Calculated properties

Nb6RuZn (No. 200) by r²SCAN → cell volume per atom 17.0 Å³ per atom
TaRh6Ga5 (No. 65) by r²SCAN → nearest-neighbour Rh–Ga distance 2.59 Å, nearest-neighbour Ta–Rh distance 2.65 Å